First-principles data

HoPO4 in I41/amd, electrons as charge carriers / r2SCAN + SOC / S at carrier concentration 1e+18 cm⁻³ and T = 900 K: -812 μV/K / S at carrier concentration 1e+19 cm⁻³ and T = 900 K: -613 μV/K / S at carrier concentration 1e+20 cm⁻³ and T = 900 K: -416 μV/K / S at carrier concentration 1e+21 cm⁻³ and T = 900 K: -223 μV/K
Mg2Ca2As2O in I4/mmm / HSE06 + SOC / thermopower S (undoped, T = 900 K): -465 μV/K
ZnHgMg2S4 in I-42m, holes in the valence band / HSE06 + SOC / maximum power factor per unit relaxation time (PF/τ) at 300 K: 20 ×10¹⁰ W/(m K² s) / maximum power factor per unit relaxation time (PF/τ) at 600 K: 53 ×10¹⁰ W/(m K² s) / maximum power factor per unit relaxation time (PF/τ) at 900 K: 77 ×10¹⁰ W/(m K² s)
Sr8RhSi2O14 in C2 / DFT (r2SCAN) / vib. free energy (50 K): 61 meV atom⁻¹ / vib. free energy (100 K): 59 meV atom⁻¹ / vib. free energy (200 K): 46 meV atom⁻¹ / vib. free energy (298 K): 26 meV atom⁻¹ / vib. free energy (600 K): -74 meV atom⁻¹ / vib. free energy (1000 K): -261 meV atom⁻¹
Zr7Sr2O16 in R-3, at 300 K / DFT (r2SCAN) / third-order force as a percentage of the second-order force for classical thermal displacements: 13 / 100 × τ_4ph⁻¹/τ_total⁻¹ for heat-carrying modes: 3 / coherences' conductivity κ_C as a percentage of total lattice thermal conductivity: 12
ZnNdCsTe3 in Cmcm / r2SCAN+rVV10 / root-mean-square displacement of cesium atoms along a at 298 K: 0.144 Å / root mean square displacement (RMSD) of Cs along the crystallographic b axis at 298 K: 0.145 Å / r.m.s. amplitude of thermal vibration of Cs along the c-axis at T = 298 K: 0.201 Å / root-mean-square displacement of neodymium atoms along a at 298 K: 0.104 Å / root mean square displacement (RMSD) of Nd along the crystallographic b axis at 298 K: 0.145 Å / r.m.s. amplitude of thermal vibration of Nd along the c-axis at T = 298 K: 0.111 Å
Sc2KF7 in Cmmm, electrons as charge carriers / r2SCAN + SOC / S at carrier concentration 1e+18 cm⁻³ and T = 600 K: -742 μV/K / S at carrier concentration 1e+19 cm⁻³ and T = 600 K: -544 μV/K / S at carrier concentration 1e+20 cm⁻³ and T = 600 K: -347 μV/K / S at carrier concentration 1e+21 cm⁻³ and T = 600 K: -164 μV/K
Ga2Ag2Te3Se in C2, electrons as charge carriers / HSE06 + SOC / S at carrier concentration 1e+18 cm⁻³ and T = 900 K: -362 μV/K / S at carrier concentration 1e+19 cm⁻³ and T = 900 K: -182 μV/K / S at carrier concentration 1e+20 cm⁻³ and T = 900 K: -89 μV/K
BiF5 in I4/m / r2SCAN+rVV10 / vib. free energy (50 K): 48 meV atom⁻¹ / vib. free energy (100 K): 45 meV atom⁻¹ / vib. free energy (200 K): 28 meV atom⁻¹ / vib. free energy (298 K): 2 meV atom⁻¹ / vib. free energy (600 K): -115 meV atom⁻¹ / vib. free energy (1000 K): -328 meV atom⁻¹
Al20V2Er in Fd-3m / DFT (r2SCAN) / upper limit of the phonon spectrum: 442 1/cm / arithmetic mean of the phonon frequencies: 241 1/cm / first-moment Debye temperature: 463 K / largest gap in the phonon spectrum: 14 1/cm / E_ZPE: 44.8 meV atom⁻¹ / specific heat at constant volume at 298 K: 0.627 J g⁻¹ K⁻¹
AlGaAg2S4 in I-4 / DFT (r2SCAN) / elastic constant C11: 91.2 GPa / elastic constant C12: 60.8 GPa / elastic constant C13: 60.7 GPa / elastic constant C33: 81.0 GPa / elastic constant C44: 23.7 GPa / elastic constant C66: 32.4 GPa
cubic perovskite PbRbF3 / DFT (r2SCAN) (remark: has imaginary modes; without LO-TO splitting) / ω_max(Γ): 182 1/cm
PdMgSr3O6 in R-3c, electrons as charge carriers / HSE06 + SOC (remark: The electrons are so heavy that they may hop rather than move in bands, which the calculation assumes) / S at carrier concentration 1e+18 cm⁻³ and T = 900 K: -883 μV/K / S at carrier concentration 1e+19 cm⁻³ and T = 900 K: -685 μV/K / S at carrier concentration 1e+20 cm⁻³ and T = 900 K: -486 μV/K / S at carrier concentration 1e+21 cm⁻³ and T = 900 K: -286 μV/K
Ca3Si9B36C in R3m / DFT (r2SCAN) (remark: signs depend on the cell's orientation) / piezo coefficient d15: -0.1 pC/N / piezo coefficient d22: 0.0 pC/N / piezo coefficient d31: 0.0 pC/N / piezo coefficient d33: 0.0 pC/N
orthorhombic Np / DFT (r2SCAN) / ω_p: 2.5 eV / Fermi velocity v_F (rms): 0.14 ×10⁶ m/s / logarithmic average phonon frequency ω_log: 13 meV / coupling-weighted RMS phonon energy: 15 meV / λ⟨ω²⟩: 110 meV² / phonon energy ħω where cumulative λ(ω) reaches λ/2: 13 meV
CuCeS2 in P21/c, at 300 K / DFT (r2SCAN) / phonon frequency at 50% of cumulative κ_lat (grain size 100 nm): 43 1/cm / phonon frequency at 90% of cumulative κ_lat (grain size 100 nm): 149 1/cm
WCa2SrN4 in Pmn21 / DFT (r2SCAN) / powder d_eff: 4.86 pm/V / largest second-harmonic generation d coefficient for all-parallel polarisations: 6.64 pm/V / nonlinear optical Miller delta δ_M: 0.100 pm/V
TaTiScO6 in P42nm, holes in the valence band / HSE06 + SOC / S at carrier concentration 1e+18 cm⁻³ and T = 600 K: 668 μV/K / S at carrier concentration 1e+19 cm⁻³ and T = 600 K: 470 μV/K / S at carrier concentration 1e+20 cm⁻³ and T = 600 K: 275 μV/K / S at carrier concentration 1e+21 cm⁻³ and T = 600 K: 103 μV/K
NiZr2Si in P21/m / DFT (r2SCAN) / (1/ρ)(dρ/dT) at 300 K: 0.37 % per K / ρ(77 K): 8.7 μΩ·cm / lowest 8 nm nanowire resistivity among the three axes at 300 K: 51 μΩ·cm / 300 K current-weighted mean free path of conduction electrons: 2.8 nm / Drude relaxation time at 300 K: 7.6 fs / Wiedemann–Franz electronic thermal conductivity at 300 K: 12 W/(m·K)
TiCu4Te4 in I-42m, at 600 K / DFT (r2SCAN) / a-axis lattice thermal conductivity of a single 100 nm grain: 1.2 W/(m·K) / b-axis lattice thermal conductivity of a single 100 nm grain: 1.2 W/(m·K) / single-grain lattice thermal conductivity κ_l (c axis, 100 nm grain): 1.1 W/(m·K)
ZnSr2PN in P21/m, at 600 K / DFT (r2SCAN) / phonon frequency at 50% of cumulative κ_lat (grain size 100 nm): 67 1/cm / phonon frequency at 90% of cumulative κ_lat (grain size 100 nm): 152 1/cm
AgScPo2 in P-3m1 / r2SCAN+rVV10 / mean on-site interatomic force constant (IFC) for Sc: 71 N/m / mean on-site interatomic force constant (IFC) for Ag: 29 N/m / mean on-site interatomic force constant (IFC) for Po: 78 N/m
cubic Sn2K2O3 / r2SCAN + SOC / undoped electrical conductivity over relaxation time at 900 K: 0.00087 ×10¹⁸ per Ω m s
NaGaCl4 in P212121 / r2SCAN+rVV10 / specific heat at constant volume at 298 K: 0.593 J g⁻¹ K⁻¹